First-principles data

We ran harmonic transition-state theory on RPBE//rev-vdW-DF2 on the reaction N2H4* → 2 NH2* on Ru(0001) precovered with 1.9 (EtCp) per nm² (surface cell area 1.59 nm²) and found that its log10(k_rev/s⁻¹) at 300 °C, per site at unit coverages is -6.8.

When the Langmuir–Hinshelwood step SiH4* + Br* → SiH3* + HBr* on the (110) surface of Mo precovered with 6.2 Br per nm² (surface cell area 1.12 nm²) is calculated with harmonic transition-state theory on r²SCAN+rVV10//rev-vdW-DF2 (remark: the same calculation in rev-vdW-DF2 missed its lab check on clean surfaces' barriers; an adsorbed state may be short-lived; the barrier may be too high, as the path starts above the reactants' lowest state; only an estimate, as no saddle converged; further bonds break past the saddle), the log10(k_rev/s⁻¹) at 300 °C, per site at unit coverages is 8.3.

When the breakup of surface-bound Si3H8 into surface-bound SiH3SiHSiH3 and H fragments on (021)-oriented, Si-terminated C49 TiSi2 (crystal axes chosen so that a < c < b) is calculated with harmonic transition-state theory on rev-vdW-DF2 (remark: this method missed its lab check on barriers; further bonds break past the saddle), the log10(k_rev/s⁻¹) at 300 °C, per site at unit coverages is 5.1 and the log10 of the reactive sticking coefficient at 300 °C is 0.0.

We ran harmonic transition-state theory on r²SCAN+rVV10//rev-vdW-DF2 on the reaction Mo(NH2)I3* → MoI3* + NH2* on Mo/N-terminated β-Mo2N(001) (remark: the same calculation in rev-vdW-DF2 missed its lab check on barriers; the program warned about an electronic state; further bonds break past the saddle) and found that its log10(k_rev/s⁻¹) at 300 °C, per site at unit coverages is 9.5.

We ran harmonic transition-state theory on optB88-vdW//rev-vdW-DF2 on the reaction Al(CH3CH(CH2)CH3)(EtCp)* → Al(EtCp)* + CH3CH(CH2)CH3* on Al/Co-terminated CoAl(110) (remark: the same calculation in rev-vdW-DF2 missed its lab check on barriers) and found that its log10(k_rev/s⁻¹) at 300 °C, per site at unit coverages is 3.7.

When the surface reaction AlH(CH3)F_ads → AlH(CH3)_ads + F_ads on RhAl(110), Al/Rh termination is calculated with harmonic transition-state theory on optB88-vdW//rev-vdW-DF2 (remark: the same calculation in rev-vdW-DF2 missed its lab check on barriers; a bond is so stretched that an adsorbate may be little more than its pieces; the saddle has no imaginary mode on a rigid slab), the log10(k_rev/s⁻¹) at 300 °C, per site at unit coverages is 10.1.

We ran harmonic transition-state theory on RPBE//rev-vdW-DF2 on the reaction ring-C6* → chain-C6* on Si-terminated tetragonal WSi2(112) (chain-C6: a chain of bare carbon atoms, ring-C6: a ring of bare carbon atoms) and found that its log10(k_rev/s⁻¹) at 300 °C is -10.5.

When the reaction Al(C2H5)3* + RuF5* → Al(C2H5)3F* + RuF4* on the Al-terminated RuAl(100) surface is calculated with harmonic transition-state theory on optB88-vdW//rev-vdW-DF2 (remark: the same calculation in rev-vdW-DF2 missed its lab check on barriers; only an estimate, as no saddle converged; further bonds break past the saddle), the log10(k_rev/s⁻¹) at 300 °C, per site at unit coverages is -8.1.